Formula; Symmetry; Method; Average electron effective mass [m0]
Ra3In2O5Cl2; I4/mmm; r2SCAN; 0.29
AgIn2SbO6; R3; r2SCAN; 0.21